Computed values

compound; space group; system; theory; remark; result
bare Cu(111) surface; -; "reaction Ru(EtCp)2 → C14H17Ru* + H* (by C-H scission; Ru(EtCp)2 = bis(ethylcyclopentadienyl)ruthenium) at a full inhibitor layer of pivalic acid (bound by tBuCOOH → C5H9O2* + ½ H2; 3.4 per nm²), less one molecule per cell,, cell footprint 1.48 nm², gas pressure set to 10 Pa"; transition-state theory on r2SCAN+rVV10; "not checked against measurements; assumes that the H is carried off; the inhibitors move aside, over an unknown barrier; with estimated vibrations"; "log10 of the net rate per site in s⁻¹ at 150 °C, ignoring competing reactions -4.5; log10 of the net rate per site in s⁻¹ at 250 °C, ignoring competing reactions -3.8; log10 of the net rate per site in s⁻¹ at 350 °C, ignoring competing reactions -3.2"
beta-molybdenum disilicide; -; Sn substitutional on Si, under the most favourable growth conditions for the dopant, Δμ_Sn = 0 eV and Δμ_Si = -0.49 eV relative to the elemental phases; r2SCAN with HSE06 band edges; "an unsure finite-size correction; not checked against measurements"; "defect formation energy ΔHD,q (q = 0, EF = EV) 1.72 eV; formation energy (EF = Eg/2) 1.72 eV"
pristine Mo(110); -; O atom (bonded to H and C, and to Mo of the surface) of intact adsorbed tBuCOOH, surface concentration Γ = 0.89 nm⁻²; PBEsol ΔSCF on r2SCAN+rVV10 geometries; not checked against measurements; core-level O 1s binding-energy shift (relative to O bonded to H and C in gaseous tBuCOOH, after adding the adsorbate-free surface's work function) -1.61 eV
low-cristobalite SiO2(101) (single-silanol coverage: 4.9 nm⁻²); -; "band of the Si-O stretch of OH bonded to Si (mixed with the motion of the slab's own bonds; one mode per cell) at the reacting site after the step Mo(CO)6 → Mo(CO)5* + CO, A_cell = 1.6 nm²"; rev-vdW-DF2; "not checked against measurements; the product may have lower forms"; IR band intensity per simulation cell (electric field along the surface normal) 23 km/mol
H/Ru(0001) (1 ML, fcc hollow); -; "O atom (in CH3O; bonded to C, and to 3 Ru of the surface) of reacted HCHO (turned into CH3O (with H from the slab, on Ru)), surface concentration Γ = 0.99 nm⁻²"; r2SCAN ΔSCF on r2SCAN+rVV10 geometries; "not checked against measurements; other products may be lower"; "O 1s binding energy shift relative to O bonded to C in gas-phase HCHO (work function of the adsorbate-free surface added) -3.06 eV; O 1s binding-energy shift excluding final-state relaxation, relative to O bound to C in gaseous HCHO and aligned to the vacuum level by adding the adsorbate-free work function 1.64 eV; final-state contribution to the O 1s core-level shift relative to O bonded to C in gas-phase HCHO, with the work function of the adsorbate-free surface added -4.70 eV"
ligand redistribution AlF3(g) + SiH2Cl2(g) → AlClF2(g) + SiH2ClF(g); -; -; PBE0-D3(BJ)//ωB97X-D3(BJ); "not checked against measurements; the saddle lies below the separated products"; singlet TS enthalpy relative to isolated reactants (T = 298 K) -19.4 kJ mol⁻¹
non-crystalline Ga2O3; -; "O atom (bonded to 3 Ga; 2.76 Å from the defect) at interstitial H (charge -1; as a hydroxyl; nearest metals Ga at 2.4 Å, Ga at 2.6 Å, Ga at 2.7 Å, Ga at 2.8 Å and Ga at 2.9 Å)"; r2SCAN; "such values missed their lab check; a learned potential made the glass; metals trap two of the electrons, and in HSE06 such forms are almost never as stable as charge +1; includes a lasting rearrangement of the glass"; "NQCC C_Q for ¹⁷O 5.12 MHz; electric field gradient asymmetry parameter 0.43"
aqueous hydrolysis of the silicon–nitrogen bond by H2O in silicon nitride modeled as the Si(NHSiH3)2F-NHSiH3 cluster; -; microsolvated by 3 additional waters, in pure water, associative channel; r2SCAN-D4/SMD//B3LYP-D4; this method missed its lab check; "relative Gibbs energy of the pre-reactive complex (25 °C, separated reactants as zero) 18.0 kJ mol⁻¹; free energy of the Si–O bond-forming transition state TS1 relative to the isolated reactants at 25 °C 39.1 kJ mol⁻¹; G_rel of the 1st intermediate (adduct, T = 25 °C, referenced to separated reactants) 27.4 kJ mol⁻¹; ΔG(TS2, 3 H transfers) vs. separated reactants at 25 °C 51.4 kJ mol⁻¹; Gibbs free energy of the second intermediate (adduct) relative to the separated reactants at 25 °C 6.9 kJ mol⁻¹; free energy at 25 °C of the third activated complex (cleavage of the Si-N bond) with the separated reactants taken as zero 8.1 kJ mol⁻¹"
BuSH adsorbed on Si(100)-(2×1), with one H on each dimer atom; -; coverage 0.85 per nm², intact; r2SCAN+rVV10; -; shortest non-bonded adsorbate H to surface H distance 2.22 Å
HfO2; Pca21; interstitial O next to interstitial O, in its lowest form at each charge; HSE06; not checked against measurements; "thermodynamic transition level ε(+2/0) relative to the valence band maximum at a hydrostatic volumetric strain of -1.5% 1.008 eV; thermodynamic transition level ε(+2/0) relative to the valence band maximum at a hydrostatic volumetric strain of +1.5% 1.107 eV; ε(+2/0) − E_VBM at -2% biaxial (001) strain 0.879 eV; ε(+2/0) − E_VBM at +2% biaxial (001) strain 1.225 eV; (+2/0) charge transition level above the VBM at -1% strain under uniaxial stress along [100] 1.024 eV; (+2/0) charge transition level above the VBM at +1% strain under uniaxial stress along [100] 1.088 eV"
HfZrO4; Pc; interstitial H, polar orthorhombic phase, Hf and Zr in alternate (001) planes, charge -1, C1 symmetry, local vibrational mode: the 3rd highest of 3; r2SCAN; -; "deuterium isotopic shift Δν in the harmonic approximation (D substituted for the defect H) -272.5 1/cm; ratio of harmonic wavenumbers before and after replacing the H atom in the defect with deuterium 1.328"
aqueous cleavage of the Si-Cl bond of Si(OSiH3)(OH)2-Cl (a cluster model of SiO2 with leftover Cl) by water; -; 3 additional explicit water molecules, pure water, direct pathway without an adduct; ωB97M-V/SMD//B3LYP-D4; this method missed its lab check; "electronic energy change on forming the reactant complex from the isolated reactants -41.1 kJ mol⁻¹; electronic energy of the transition state relative to the separated reactants (Si-O forms, Si-Cl breaks and H transfer) -8.8 kJ/mol; electronic energy of the product complex relative to the isolated reactants -78.7 kJ mol⁻¹"